Computed values

When the (10-14) face of FeSb₂Se₄ [R-3m, no. 166] is calculated with r²SCAN+rVV10, the surface formation energy is 0.31 J/m².

We ran r²SCAN+D4 on the (0001) face of 1T-SSeTi and found that its surface formation energy is 0.14 J/m².

When the (10-10) surface of VCrGeC [P-3m1] (no spin) is calculated with PBEsol, the surface formation energy is 1.88 J/m².

We ran r²SCAN+rVV10 on the (1 0 2) face of CF₅NS [Pnma, no. 62] and found that its surface formation energy is 0.10 J/m².

We ran r²SCAN on the (2 2 1) face of GeSiV₆ [Pm-3, no. 200] and found that its surface formation energy is 2.48 J/m².

When the (0 1 1) face of Dy₂Ge₄Ta₃ [Pnma, no. 62] is calculated with r²SCAN, the surface formation energy is 1.87 J/m².

When the (1 1 0) face of Ag₅In₂ [Cccm, no. 66] is calculated with r²SCAN, the surface formation energy is 0.78 J/m².

When the (114) surface of Hg3BeS4 [I-42m] is calculated with r²SCAN, the surface formation energy is 0.36 J/m².

We ran r²SCAN on the (1 1 0) face of SiTi₃ [P4₂/n, no. 86] and found that its surface formation energy is 2.06 J/m².

We ran PBEsol on the (0001) face of Ir₂Sn₃ [P6₃/mmc, no. 194] and found that its surface formation energy is 0.87 J/m².

When the (101) surface of Y2SiP [Cmcm] is calculated with r²SCAN+rVV10, the surface formation energy is 1.11 J/m².

When the (11-2) surface of Tm13In2 [P-1] is calculated with r²SCAN, the surface formation energy is 1.08 J/m².

When the (1 1 0) face of B₄TaTh [Cmmm, no. 65] is calculated with r²SCAN+rVV10, the surface formation energy is 2.64 J/m².

We ran r²SCAN on the (0 0 1) face of Ba₂HfO₆Ti [P4mm, no. 99] (remark: may be polar) and found that its surface formation energy is 1.30 J/m².

We ran r²SCAN on the (2 1 1) face of Ge₇Ir₃ [Im-3m, no. 229] and found that its surface formation energy is 0.94 J/m².

We ran r²SCAN on the (102) surface of Ca2CoSi2O7 [P-421m] and found that its surface formation energy is 1.07 J/m².

We ran r²SCAN on the (1 1 0) face of MnV [Pm-3m, no. 221] (no spin) and found that its surface formation energy is 3.52 J/m².

We ran LDA on the (1 1 2) face of HfSc₃Si₈ [Pmm2, no. 25] and found that its surface formation energy is 1.75 J/m².

We ran r²SCAN on the (001) surface of TiAg3 [P4/nmm] and found that its surface formation energy is 0.96 J/m².

We ran PBEsol on the (1 1 2) face of AlC₄Sc₃ [Immm, no. 71] and found that its surface formation energy is 1.61 J/m².

When the (1 0 0) face of IrSr₄Zn₃ [Pm, no. 6] is calculated with r²SCAN, the surface formation energy is 0.67 J/m².

We ran r²SCAN on the (1 1 0) face of AlTcZr₂ [Fm-3m, no. 225] and found that its surface formation energy is 1.76 J/m².

We ran r²SCAN on the (100) surface of RbPt4Ge4 [I4/m] and found that its surface formation energy is 0.79 J/m².

We ran r²SCAN on the (1 0 1) face of Lu₁₂NbO₂₈Sb₃ [C2/m, no. 12] and found that its surface formation energy is 1.04 J/m².

When the (112) surface of BaCdSe2 [Pnma] is calculated with r²SCAN+rVV10, the surface formation energy is 0.66 J/m².

When the (1 0 -1) face of KMg₃NaO₄ [P-1, no. 2] is calculated with r²SCAN, the surface formation energy is 0.73 J/m².

When the (310) surface of Zn3O(SO4)2 [C2/c] is calculated with r²SCAN+rVV10, the surface formation energy is 0.66 J/m².

When the (10-12) face of KO₈P₃ [P-3, no. 147] is calculated with r²SCAN, the surface formation energy is 0.49 J/m².

When the (1 0 0) face of Ba₂BiInO₆ [Fm-3m, no. 225] is calculated with r²SCAN, the surface formation energy is 1.05 J/m².

We ran r²SCAN+rVV10 on the (2 1 3) face of I₅InPb₂ [I4/mcm, no. 140] and found that its surface formation energy is 0.25 J/m².

We ran r²SCAN+rVV10 on the (1 0 3) face of La₃Zn₁₁ [Immm, no. 71] and found that its surface formation energy is 1.25 J/m².

When the (01-12) face of Au₅In [R32, no. 155] is calculated with r²SCAN, the surface formation energy is 0.79 J/m².